Crystal; Symmetry; Method; Static ε_r; observed
SrHfO3; Pnma; DFT (r2SCAN); 29.5; static permittivity 19 (approximate value)
O3-CoLiO2; -; DFT (r2SCAN); 13.2; -
K2UO4; I4/mmm; r2SCAN+rVV10; 11.4; -
trigonal lithium yttrium magnesium arsenide LiYMgAs2; P3m1, no. 156; hybrid DFT (HSE06); 17.8; -
orthorhombic thorium selenide ThSe2; Amm2, no. 38; DFT (r2SCAN); 33.0; -
trigonal radium lead chloride RaPb2Cl6; P-3m1, no. 164; r2SCAN+rVV10; 27.7; -
monoclinic ordered Sr0.5Ca0.5I0.5Br1.5; Pc, no. 7; r2SCAN+rVV10; 8.6; -
trigonal Br3Cl3Ge2Pb; P3, no. 143; r2SCAN+rVV10; 25.4; -
TlCa2BiTe4; Cmmm; r2SCAN+rVV10; 44.1; -
Na5CuO2Te; P4/mmm; DFT (PBEsol); 7.7; -
KAg3Se2; C2/m; DFT (r2SCAN); 24.6; -
orthorhombic rubidium platinum phosphide Rb2PtP2; Cmcm, no. 63; r2SCAN+rVV10; 10.9; -